First-principles data

* Mg diffusion along the (10-12)[1-210] symmetric tilt grain boundary in hcp Ru: DFT-r2SCAN (remark: this method missed its lab check) activation energy including any defect formation (along [1-210]) 3.71 eV, activation energy including any defect formation (along [10-1-1]) 4.17 eV
* α-cristobalite SiO2(101) terminated by 4.9 non-geminal single silanol groups per nm², reaction O-H* + SbBr3 → O-SbBr2* + HBr (first ligand exchange), 1.63 nm² surface cell: transition-state theory on ωB97M-V//r2SCAN+rVV10 with a CCSD(T) cluster correction (remark: r2SCAN+rVV10 missed its lab check on barriers; a higher saddle may lie on the way; the products lie above the transition state) log10 of the rate constant of crossing the barrier in s⁻¹ (from the adsorbed state, 300 °C) 5.7, log10 of the rate constant of crossing the barrier in s⁻¹ (from the adsorbed state, 400 °C) 6.7
* W on Ga's site with added H near the interface of amorphous Al2O3 on β-Ga2O3(-201), at a depth of 7.0 Å inside the β-Ga2O3, measured from interface 1: DFT-HSE06 (remark: one site in one model; shallow levels aren't counted; the passivant doesn't stay bonded at the defect; its depth differs with its charge) stable charge with the Fermi level at the VBM of β-Ga2O3 4 e, stable charge with the Fermi level at the CBM of β-Ga2O3 1 e
* gas-phase dissociative electron attachment e⁻ + Si(nBu)Cl3 → Si(nBu)Cl2⁻ + Cl: CCSD(T)//ωB97X-D3(BJ) (remark: not checked against measurements) thermochemical threshold energy at 0 K 2.55 eV
* GaSb [F-43m], recoiling Ga atom, bonded to 4 Sb, 144-atom cell at 0 K, kicked along [-1 1 0.2], 43° from pointing at a bonded neighbour, on a line that passes 0.6 Å from the Ga atom 4.3 Å ahead, one trajectory after a recoil of 7.57 eV: r2SCAN molecular dynamics potential energy over the perfect crystal's (at 5.19 fs) 0.21 eV, potential energy over the perfect crystal's (at 7.68 fs) 0.44 eV, potential energy over the perfect crystal's (at 12.8 fs) 1.11 eV, potential energy over the perfect crystal's (at 18.22 fs) 1.92 eV, potential energy over the perfect crystal's (at 27.2 fs) 2.64 eV, potential energy over the perfect crystal's (at 40.33 fs) 2.40 eV
* diamond (carbon), substitutional rhenium dopant, defect conc. 1E20/cm3, q = +1, 2 unpaired e⁻, excl. free-carrier scattering: r2SCAN + T-matrix and Boltzmann transport (remark: this method missed its lab check on dopants that give free carriers; leaves out scattering by the defect's spin or reorientation) lattice thermal conductivity at 300 K (with only the defect's mass change) 494 W/(m K), lattice thermal conductivity at 300 K (with only the defect's force-constant change) 713 W/(m K)
* clean p(2×2)-reconstructed Si0.5Ge0.5(100) surface with asymmetric dimers, N atom (bonded to H and 2 C, and to Si of the surface) of intact adsorbed HNMe2, adsorbed at a surface density of 0.82 × 10¹⁴ per cm²: r2SCAN ΔSCF on r2SCAN+rVV10 geometries (remark: not checked against measurements; one random arrangement of the alloy) core-level N 1s binding-energy shift (relative to N bonded to H and 2 C in gaseous HNMe2) 1.32 eV, initial-state part of the N 1s shift (relative to N bonded to H and 2 C in gaseous HNMe2) 3.96 eV, final-state (screening) part of the N 1s shift (relative to N bonded to H and 2 C in gaseous HNMe2) -2.64 eV
* amorphous oxide of In and Ga in the atomic ratio 1:5, O atom (bonded to 2 Ga at 1.79 to 1.82 Å), quenched structure 4, no defects: HSE06 on r2SCAN geometries (remark: such values missed their lab check; a learned potential made the glass) quadrupole coupling C_Q of ¹⁷O -6.93 MHz
* Al(111) (clean), band of the Mo-O stretch of O bonded to Al and Mo (one mode per cell) at the reacting site after the step MoO2Cl2 → MoOCl2* + O*, cell area 1.1 nm²: DFT-PBEsol (remark: the product may have lower forms) mean length of the stretching bonds 1.829 Å
* reaction Ir(hfac)(CO)2* + O* → Ir(CF3C(O)CC(CF3)O)(CO)2* + OH* on Ir(111) precovered with 5.0 O per nm², 1.61 nm² cell, hfac: hexafluoroacetylacetonate: optB88-vdW//rev-vdW-DF2 (remark: the same calculation in rev-vdW-DF2 missed its lab check on clean surfaces' barriers; the clean surface's cell may differ in width) energy of the transition state less that on the clean surface, both relative to the gas 1.11 eV
* reaction of adsorbed MoO2Br2 with adsorbed B to give adsorbed MoO2Br and adsorbed BBr on Mo(321) pre-covered with 16.2 B atoms per nm², surface cell area 1.11 nm²: rev-vdW-DF2 (remark: this method missed its lab check on clean surfaces' barriers; the search may have missed a lower arrangement of the layer) energy of the transition state less that on the clean surface, both relative to the gas 2.83 eV
* the reaction Rh(acac)(cod)* → Rh(acac)* + cod* on Rh(211) precovered with 5.6 Al per nm², 1.78 nm² cell, acac: acetylacetonate, cod: 1,5-cyclooctadiene: harmonic transition-state theory on RPBE//rev-vdW-DF2 (remark: it may split as it lands; may be too fast, as any rise to the separated fragments isn't counted) log10 of the forward rate constant in s⁻¹ (200 °C) 5.8, log10 of the forward rate constant in s⁻¹ (300 °C) 7.2, log10 of the forward rate constant in s⁻¹ (400 °C) 8.2
* amorphous In-Zn oxide (In:Zn = 1:3), Zn atom (bonded to 4 O; 3.35 Å from the defect) at an O vacancy holding two H (charge 0; as two H on metals; the missing O was bonded to 4 Zn; nearest metals Zn at 1.7 Å, Zn at 2.0 Å, Zn at 2.5 Å, Zn at 3.1 Å and Zn at 3.4 Å): LAK on r2SCAN geometries (remark: such values missed their lab check; a learned potential made the glass; includes a lasting rearrangement of the glass) quadrupole coupling C_Q of ⁶⁷Zn -19.5 MHz
* amorphous InGaZnO4 with 6.9 OH per nm², band of the rock of CH3 bonded to C (the 2nd highest in wavenumber of 3 such; 2 modes per cell) at the reacting site before the step O-H* + O-SiH2(NHtBu)* → (O)2SiH2* + tBuNH2 (earlier: SiH2(NHtBu)2 binds at O-H and loses NHtBu as tBuNH2), 1.2 nm² cell: r2SCAN+rVV10 (remark: one small patch, and a learned potential made the glass) share of the named motion in the band 79 %
* ordered Hf0.5Zr0.5O2 [Pc], tungsten substituting for hafnium paired with fluorine substituting for oxygen, polar orthorhombic phase, Hf and Zr in alternate (001) planes, charge 0, spin 3/2, on the O site with 2 Hf and 1 Zr at a mean 2.11 Å, about C1 symmetry, nucleus: Zr with 7 O at 2.04 to 2.29 Å, 3.42 Å from the atom with the most spin: PBEsol on HSE06 geometries (remark: hardly checked against measurements for such a metal; the isotropic part lacks core polarization) axial ⁹¹Zr hyperfine coupling b (A∥ = a + 2b) -0.34 MHz
* freestanding anatase-phase (I41/amd) TiO2 nanosheet with (101) faces and 6 cation layers, 2×1 supercell, non-passivated, 1 La_Ti and 1 F_O in each 39 Å² cell, dopants placed in the outermost cation layer: r2SCAN+rVV10 (remark: not checked against measurements; the k-mesh can miss a band edge) ionisation energy (face near the dopants) 5.62 eV, ionisation energy (far face) 7.65 eV, electron affinity (face near the dopants) 3.02 eV, electron affinity (far face) 5.05 eV, calculated band gap (counting any surface states) 2.6 eV